DFT results

Calculations on Hf11TiN16 (Pm) with HSE06 hybrid DFT (remark: doubtful: the cell and its end members may not have kept one structure) yield a formation energy referenced to the Pnma phases of Hf3N4 and Ti3N4 of 4.214 meV per atom.